{"formula": "rutile SnO₂", "case": "Ag_Sn, substituted fraction x = 1/8", "xc": "revTPSS", "remark": "doubtful", "total spin magnetic moment of the cell [Bohr magnetons]": 0.500, "largest on-site spin moment [Bohr magnetons]": 0.160}
{"formula": "RaAg₂SnS₄", "sg": "I222, orthorhombic", "case": "neutral V_S, 32-atom supercell, elemental reference states", "xc": "r²SCAN+rVV10", "defect formation enthalpy ΔHf [eV]": 1.9}
{"formula": "Pd2Au3In3", "sg": "P31m", "case": "neutral Pd-on-In antisite, 24-atom cell", "xc": "DFT (r2SCAN)", "DOS within ~0.4 eV of EF [states/eV per atom]": 0.305}
{"formula": "ZrW2MoSe5S3", "sg": "Pm", "xc": "optB88-vdW", "computed band gap [eV]": 0.0}
{"formula": "D022 TaPd₃", "case": "Ca_Pd (site 2 of 2), substituted fraction x = 1/27", "xc": "DFT (r2SCAN)", "DOS within ~0.4 eV of EF [states/eV per atom]": 0.439}
{"formula": "SrMg₂Rh", "sg": "R3m, rhombohedral", "case": "Cd_Mg (site 1 of 2), substituted fraction x = 1/16", "xc": "MACE-MPA-0 (machine-learned potential)", "substitutional energy [eV]": -0.2}
{"formula": "SnGe₁₁", "sg": "Pm, monoclinic", "case": "Al_Ge (site 1 of 11), substituted fraction x = 1/44", "xc": "DFT (PBEsol)", "DOS within ~0.4 eV of EF [states/eV per atom]": 0.114}
{"formula": "YTa3N6", "sg": "P21/m", "case": "P substituting for N (site 6 of 6), 1 in 24", "xc": "DFT (r2SCAN)", "substitutional energy [eV]": 3.8}
{"formula": "TaCo₄Ag", "sg": "F4̄3m, cubic", "case": "neutral V_Ag, 24-atom supercell, elemental reference states", "xc": "N12", "remark": "doubtful: it includes the strain energy of another functional's geometry", "defect formation enthalpy ΔHf [eV]": 2.4}
{"formula": "IrRh", "sg": "R-3m", "case": "Co substituting for Ir, 1 in 16", "xc": "MACE-MPA-0 (machine-learned potential)", "substitutional energy [eV]": 0.1}
{"formula": "ordered SrMo₁.₅W₀.₅S₆", "sg": "C2, monoclinic", "xc": "DFT (r2SCAN)", "remark": "doubtful", "reciprocal of the direction-averaged inverse hole effective mass [mₑ]": 0.640}
{"formula": "Pt3Cu2In", "sg": "Cmmm", "case": "(010) surface, 12.1 Å film", "xc": "PET-OMat-S (machine-learned potential)", "specific surface energy [J/m²]": 1.3}
{"formula": "Ir3Co", "sg": "Pmmm", "xc": "DFT (r2SCAN)", "cell length a [Å]": 2.691, "unit-cell edge length b [Å]": 3.748, "c lattice constant [Å]": 5.347}
{"formula": "PuPd2Si2", "sg": "I4/mmm", "case": "(100) surface, 8.1 Å film", "xc": "PBEsol+SOC", "remark": "not the ground state", "net spin moment [Bohr magnetons per atom]": 1.0}
{"formula": "ordered HgSe₀.₅Te₀.₅ (110)", "sg": "Pmn2₁, orthorhombic", "case": "4.0 Å thin film", "xc": "hybrid DFT (HSE06)", "computed band gap [eV]": 2.5}
{"formula": "Rb₂BaSn₂Se₄ (010)", "sg": "C2/m, monoclinic", "case": "8.5 Å thin film", "xc": "TASK", "ionization energy [eV]": 3.8}
{"formula": "InCu₃O₂", "sg": "Ibam, orthorhombic", "xc": "DFT (r2SCAN)", "cell length a [Å]": 7.017, "unit-cell edge length b [Å]": 8.732, "c lattice constant [Å]": 5.900}
{"formula": "Mg₃Ge₂", "sg": "P4₃2₁2, tetragonal", "case": "In_Ge, substituted fraction x = 1/16", "xc": "DFT (PBEsol)", "substitutional energy [eV]": 0.3}
{"formula": "K₂PbSnAs₂ (112̄0)", "sg": "P3m1, trigonal", "case": "6.3 Å thin film", "xc": "TM", "computed min. direct gap [eV]": 0.681}
{"formula": "Sc₂Cr₂CSi₂", "sg": "C2/m, monoclinic", "xc": "DFT (r2SCAN)", "DOS within ~0.4 eV of EF [states/eV per atom]": 0.402}
{"formula": "L12 AuCu3", "sg": "Pm-3m", "case": "Pt substituting for Cu, 1 in 24", "xc": "hybrid DFT (HSE06)", "DOS within ~0.4 eV of EF [states/eV per atom]": 0.220}
{"formula": "KIBr₂ (101̄0)", "sg": "R3̄m, rhombohedral", "case": "9.1 Å thin film", "xc": "DFT (r2SCAN)", "E_vac − E_CBM [eV]": 4.4}
{"formula": "InGa6AlN8", "sg": "F-43m", "case": "neutral N vacancy (next to 1 Al and 3 Ga), 32-atom cell", "xc": "RS-DDH", "computed width of the largest electronic gap close to EF [eV]": 1.734, "computed E_LUMO − E_HOMO [eV]": 0.000}
{"formula": "MnFeAl₂", "case": "(110) surface slab, about 8 Å thick, with chromium in place of the outermost iron", "xc": "DFT (PBEsol)", "net spin moment [Bohr magnetons per atom]": 0.5}
{"formula": "Zr₂Sn", "sg": "P6₃/mmc, hexagonal", "xc": "DFT (PBEsol)", "stiffness matrix element C44 [GPa]": 48.09, "Poisson's ratio (Voigt–Reuss–Hill average)": 0.285, "longitudinal wave velocity of the polycrystalline aggregate [km s⁻¹]": 5.000, "isotropic aggregate VS [km s⁻¹]": 2.740, "θD from elastic constants [K]": 327.6}
{"formula": "Ti₂Co₇", "case": "(001) surface slab, about 12 Å thick, with copper in place of the outermost cobalt", "xc": "DFT (PBEsol)", "work function Φ [eV]": 5.0}
{"formula": "ordered Mg₀.₂₅Hg₀.₂₅Zn₀.₅S", "sg": "Cm, monoclinic", "xc": "r²SCAN+D4", "average electron effective mass [mₑ]": 0.19}
{"formula": "SrHgSn", "sg": "Cmc2₁, orthorhombic", "case": "neutral Cᵢ, 24-atom supercell, elemental reference states", "xc": "hybrid DFT (HSE06)", "remark": "doubtful: it includes the strain energy of another functional's geometry", "defect formation enthalpy ΔHf [eV]": 4.1}
{"formula": "YSc2PtGa3Ge2", "sg": "Amm2", "case": "(010) surface, 11.9 Å film", "xc": "r²SCAN+SOC", "DOS within ~0.2 eV of EF [states/eV per atom]": 0.188}
{"formula": "Sc₄TiN₅", "sg": "I4/mmm, tetragonal", "xc": "PET-OMAD-S (machine-learned potential)", "heat of formation [eV per atom]": -2.1}
{"formula": "Ga6Te2Se3S", "sg": "Cm", "xc": "DFT (LDA)", "average electron effective mass [mₑ]": 0.20}
{"formula": "Au₅Ag₄Zn", "sg": "P4/mmm, tetragonal", "xc": "DFT (r2SCAN)", "cell length a [Å]": 2.892, "c lattice constant [Å]": 20.34, "crystallographic density Dx [g/cm³]": 14.46, "average nearest-neighbor distance [Å]": 2.842, "shortest interatomic contact [Å]": 2.724}